Computed values

## Zn₆InAl₈Sb₉Te₆ in C2
r2SCAN+rVV10 results
formation enthalpy: -0.32 eV per atom

## (101̄0) Gd₂RuO₆ surface in P3̄
DFT-r2SCAN results
surface energy per unit area: 1.02 J m-2

## RbGa₃O₅ in Pbcm
DFT-r2SCAN results
volume: 12.1 Å³ per atom

## HeTa₄P in I422, nonmagnetic calculation
DFT-r2SCAN results
ρ: 13.89 g/cm^3
cohesive energy: 5.58 eV per atom
electronic DOS g(EF): 0.767 per eV per atom